Simulation summary

Formula	Symmetry	System	Method	Formation energy [eV/atom]	lab value
scheelite-type sodium rhenate(VII)	-	-	r2SCAN+rVV10	-2.00	formation enthalpy -1057.1 kJ/mol, or -1.826 eV/atom (298 K)
tetragonal Mn4Cs2Se5	I4/m, #87	-	r2SCAN+rVV10	-1.16	-
NiB32As32	P-43m	-	r2SCAN meta-GGA	-0.06	-
orthorhombic CoFeTa2SiSb	Pmn21, #31	-	r2SCAN+rVV10	-0.38	-
trigonal GeW2Se4S	P3m1, #156	-	r2SCAN meta-GGA	-0.50	-
orthorhombic PdTa6Te	Cmcm, #63	-	DFT (PBEsol)	-0.12	-
tetragonal SnNi2Se2	I4/mmm, #139	-	r2SCAN+rVV10	-0.13	-
cubic Zn7HgTe8	F-43m, #216	-	r2SCAN+rVV10	-0.48	-
tetragonal AuPdCs2I5	P4/mmm, #123	-	r2SCAN meta-GGA	-0.87	-
cubic Mg8Te7S	P-43m, #215	-	r2SCAN+rVV10	-1.09	-
hexagonal SnCuSc	P63mc, #186	-	HSE06 hybrid DFT	-0.61	-
monoclinic CuPr2Ge6H4	C2/m, #12	-	r2SCAN meta-GGA	-0.29	-
monoclinic Cu2GeO3	Cc, #9	-	r2SCAN meta-GGA	-0.98	-
KTa(BO3)2	Pa-3	-	r2SCAN meta-GGA	-2.72	-
trigonal Ga4In10Se21	P31c, #159	-	r2SCAN+rVV10	-0.67	-
cubic Ge15P8Te4	Pm-3n, #223	-	DFT (PBEsol)	-0.03	-
Pd5AuGe	P4/mmm	-	r2SCAN meta-GGA	-0.28	-
tetragonal CaCs4H4S	I4/m, #87	-	r2SCAN+rVV10	-0.66	-
quaternary Heusler MnCoRhSn	F-43m	-	r2SCAN meta-GGA	-0.37	-
Ni8Ga8H	P4/mmm	no spin	r2SCAN meta-GGA	-0.27	-
hexagonal Ga2CuCa2As3	P-6m2, #187	-	r2SCAN+rVV10	-0.83	-
trigonal iridium disulphide	P-3m1, #164	-	r2SCAN meta-GGA	-0.38	IrS2 (Pnma): formation enthalpy -138 kJ/mol, or -0.4768 eV/atom
tetragonal Ir4LaCsGe4	P4/nmm, #129	-	r2SCAN meta-GGA	-0.60	-
hexagonal Al9Co2K	P6/mmm, #191	-	r2SCAN meta-GGA	-0.29	-